DFT results

- orthorhombic AlAuF₄ (space group Cmmm, orthorhombic), on the lattice of AgAlF4: MS2 (remark: doubtful) hole conductivity effective mass (directional harmonic mean) 1.633 m_e
- NbWS4, sheet: PBE cell length a 3.276 angstrom, lattice parameter b 5.690 angstrom, mean nearest-neighbor separation 2.432 angstrom, thickness excluding van der Waals radii 3.140 angstrom, d_min(Nb–first shell) 2.460 angstrom, d_max from Nb to its first coordination shell 2.488 angstrom
- trigonal B₅N₈Sb₃ (space group P3m1, trigonal): PBE+D3(BJ) density 4.684 g/cm^3, mean nearest-neighbor separation 1.783 angstrom, cell length a 2.752 angstrom, c-axis lattice parameter 28.72 angstrom, average distance from the Sb site to the atoms in its nearest-neighbour shell 2.160 angstrom
- rhombohedral AsCu₅ (space group R32, rhombohedral): SevenNet-l3i5 (machine-learned potential) polycrystalline shear modulus in the Voigt-Reuss-Hill approximation 24.22 GPa, Young's modulus (Voigt–Reuss–Hill average) 68.46 GPa, second-order elastic constant C11 160.1 GPa, second-order elastic constant C12 118.1 GPa, second-order elastic constant C13 112.0 GPa, second-order elastic constant C33 178.2 GPa
- cubic HfLaLiO₆Ti (space group F4̄3m, cubic), at 10 GPa: LDA (remark: doubtful) hole conductivity effective mass (directional harmonic mean) 1.391 m_e
- tetragonal ordered Sc₀.₅Al₀.₅YN₂ (space group P4̄2m, tetragonal): PBEsol (remark: doubtful) orientationally averaged electronic relative permittivity ε_r,∞ 6.720
- rhombohedral FeMgO₃ (space group R3̄, rhombohedral), +2% biaxial strain in the (0001) plane: PBE (remark: doubtful: the average over energy may be far from the value at the Fermi level itself, and can even change the other way) mean density of states in a window of roughly ±0.2 eV centred on E_F 0.595 states/eV per atom
- In2SeS (space group P-6m2): PET-MAD-S 1.6+D3(BJ) (machine-learned potential) polycrystalline shear modulus in the Voigt-Reuss-Hill approximation 16.14 GPa, Young's modulus (Voigt–Reuss–Hill average) 41.25 GPa, second-order elastic constant C11 73.18 GPa, second-order elastic constant C12 26.31 GPa, second-order elastic constant C13 12.92 GPa, second-order elastic constant C33 42.72 GPa
- rhombohedral ClMg₂P (space group R3m, rhombohedral): PET-OMat-S+D3(BJ) (machine-learned potential) average volume per atom 24.2 Å³/atom
- CuBr (space group Fm-3m): LDA polycrystalline shear modulus in the Voigt-Reuss-Hill approximation 19.03 GPa, Young's modulus (Voigt–Reuss–Hill average) 52.89 GPa, second-order elastic constant C11 110.9 GPa, second-order elastic constant C12 64.13 GPa, second-order elastic constant C44 16.57 GPa, Poisson's ratio (Hill) 0.390
- MgCdZnS3 (space group P3m1), +1.2% biaxial strain in the (0001) plane: r2SCAN+D3(BJ) hole conductivity effective mass (directional harmonic mean) 0.566 m_e
- beta-tin nitride (space group P6₃/m, hexagonal), -1.5% uniaxial strain along [11-20]: PBE ΔE vs. the undeformed cell 0.869 meV/atom, uniaxial tensile stress (negative in compression) -0.978 GPa